Calculated properties

[HSE06] Sc2Zr2O7(010) (C2/m, #12), film 4.4 angstroms in thickness: electron affinity = 1.91 eV
[HSE06] ordered K0.5Na0.5HgBr3(11-20) (R-3, #148), film 10.7 angstroms in thickness: electron affinity = 3.79 eV